Simulation summary

ordered Sn0.5Si0.5O2 (C2), (100) surface, 10.0 Å thin film
functional: PBE
work function: 6.9 eV

GaSe, As substituting for Se in a sheet, 25% As
functional: PBE+D3
remark: doubtful
work function: 5.1 eV

W2Mo intermetallic (C2/m), (100) surface, 4.8 Å thin film
functional: PBE
work function: 4.1 eV

BaSn intermetallic (Cmcm), (001) surface, 14.2 Å thin film
functional: MS2
work function: 3.0 eV

TiCuAl2 intermetallic (P4/mmm), (110) surface, 4.0 Å thin film
functional: rev-vdW-DF2
work function: 4.2 eV

ordered Sb2Se1.5Te1.5, P at the Te position (site 3 of 3) in a sheet, sublattice concentration 1/6
functional: r2SCAN
remark: doubtful
work function: 5.3 eV

Bi (elemental bismuth), (11-20)-oriented slab, ≈14 Å thick, Bi → Ge substitution at the outermost Bi sites
functional: PBE
remark: doubtful
work function: 4.4 eV

ordered Ti0.5Zr0.5N (P4/mmm), (110) surface, 6.6 Å thin film
functional: r²SCAN+SOC
work function: 2.3 eV

Zr2Ga (I4/mcm), (101) surface, 8.4 Å film
functional: PBEsol
work function: 3.7 eV

scandium niobium boride ScNbB2 (Pmn2_1), (100) surface, 7.9 Å thin film
functional: r2SCAN
work function: 3.5 eV

CoAuAgGa intermetallic (P4mm), (110) surface, 6.1 Å thin film
functional: vdW-DF-C09
work function: 4.6 eV

HfTa2Ge2Si4, (001)-oriented slab, roughly 13 angstroms thick, using the ordered phase's crystallographic axes, outermost silicon atoms replaced by titanium
functional: PBEsol
work function: 4.9 eV

RuNiAl3 intermetallic (I4mm), (110) surface, 4.4 Å thin film
functional: r2SCAN
work function: 4.7 eV

TiSi2 (titanium disilicide), (001)-oriented slab, ≈9 Å thick, Ti → Zr substitution at the outermost Ti sites
functional: PW91
work function: 3.5 eV

hafnium niobium carbide HfNbC2, (11-20)-oriented slab, ~8 Å thick ({110} of the parent cubic lattice), outermost Nb replaced by W
functional: PBE
work function: 3.8 eV

β-silver(I) telluride (P2_1/c), (001) surface, 3.8 Å thin film
functional: PBE+D4
remark: doubtful
work function: 3.7 eV